First-principles data

Task: estimate the HSE result for CsSn₂I₅ (Cmmm, orthorhombic).
Answer: calculated smallest direct gap 1.13 eV and bandgap calculated with spin–orbit coupling (SOC) 0.92 eV